Simulation summary

- vanadium chromium molybdenum nitride (VCrMo2N4) (P-3m1), 1/1 superlattice: r²SCAN (remark: doubtful) density of states within about 0.4 eV of the Fermi energy 0.559 states/eV per atom
- Hf2SeTe3 (P3m1): PBE+D3(BJ) density of states within about 0.4 eV of the Fermi energy 0.264 states/eV per atom
- TaSeS (R3m), 2/2 superlattice: DFT-LDA density of states within about 0.4 eV of the Fermi energy 0.541 states/eV per atom
- ordered CdTe0.5Se0.5 (P4/mmm), 1/1 superlattice: GGA-PBE (remark: doubtful) density of states within about 0.4 eV of the Fermi energy 0.281 states/eV per atom